Computed values

crystal, case, functional, remark, result
hydroxylated monoclinic HfO2(-111) with terminal and bridging OH densities of 2.3 and 2.3 nm⁻² respectively, "band of the symmetric C-O stretch of O bonded to C and Hf (mixed with the C-C stretch of C bonded to C and two O; one mode per cell) at the reacting site after the step OH* + CF3COOH → O2CCF3* + H2O, 1.3 nm² per periodic cell", r2SCAN+rVV10, such values missed their lab check in r2SCAN+rVV10; the product may have lower forms, harm. freq. 1462 cm⁻¹; harmonic vibrational frequency upon H-to-D isotopic substitution 1462 cm⁻¹
bare Ru(0001), "band of the symmetric C-H stretch of CH3 bonded to Al (one mode per cell) at the reacting site after the step AlMe3 → AlMe2* + Me*, 1.0 nm² cell", rev-vdW-DF2, such values missed their lab check in r2SCAN+rVV10; the product may have lower forms, harm. freq. 2924 cm⁻¹